Computed values

Q: What does harmonic transition-state theory on rev-vdW-DF2 give for the reaction Cu(acac)2* + H* → Cu(acac)* + Hacac* on Al/Cu-terminated θ-CuAl2(101) (Hacac: acetylacetone (enol), acac: acetylacetonate) (remark: this method missed its lab check on barriers; the path may rise further; the barrier may be far too high, as the path may not begin at the reactant's lowest pose; only an estimate, as no saddle converged)?
A: The log10 of the forward rate coefficient in s⁻¹ per surface site at 200 °C, for unit coverages of the reactants is -0.8, the log10 of the forward rate coefficient in s⁻¹ per surface site at 300 °C, for unit coverages of the reactants is 1.6, the log10 of the forward rate coefficient in s⁻¹ per surface site at 400 °C, for unit coverages of the reactants is 3.3 and the log10 of the backward rate constant in site⁻¹ s⁻¹ at 300 °C and unit coverages is 8.0.